Calculated properties

compound & space group & system & functional & remark & result \\
\hline
zinc-blende GaP & F-43m & Au on Ga's site, in its lowest form at each charge & r2SCAN & not checked against measurements & isotropic principal value of the elastic dipole (positive if it expands the crystal) (charge -2, Fermi level at the valence band top) 1.8 eV \\
cubic BAs & F-43m & Sn on B's site, in its lowest form at each charge & r2SCAN & not checked against measurements & isotropic principal value of the elastic dipole (positive if it expands the crystal) (charge 0) 21.2 eV \\
zinc blende CdTe & - & In replacing Cd (InCd), lowest-energy configuration for each charge state & DD-r2SCAN & not checked against measurements & isotropic principal value of the elastic dipole (positive if it expands the crystal) (charge +1, Fermi level at the valence band top) 1.7 eV \\
zinc-blende ZnS & F-43m & interstitial Ag, in the lowest form on its migration path & r2SCAN & a rival form or path lies close; not checked against measurements & isotropic principal value of the elastic dipole (positive if it expands the crystal) (charge +1, Fermi level at the valence band top) 9.8 eV \\